transition-state theory on r²SCAN+rVV10 (no better than guessing on published processes) gives the initial uptake of tricarbonyl(trimethylenemethane)ruthenium after the inhibitor aniline (100 Pa; a full layer wherever it stays) on uncovered Ru(0001) vs. AlN(0001) with fractional coverages of 0.75 for NH$_2$ and 0.25 for NH$_3$ on the outermost Al sites (precursor pressure at the surface 10 Pa) (remark: this method missed its lab check on sticking probabilities; first steps on ideal surfaces, not a film's selectivity; this approach missed its lab check on selectivity; uptake on AlN may be too low; uptake on Ru(0001) may be too high) a base-10 logarithm of the uptake rate on Ru(0001) relative to AlN at 150 °C of 19.8, a base-10 logarithm of the uptake rate on Ru(0001) relative to AlN at 250 °C of 16.8 and a base-10 logarithm of the uptake rate on Ru(0001) relative to AlN at 350 °C of 14.6.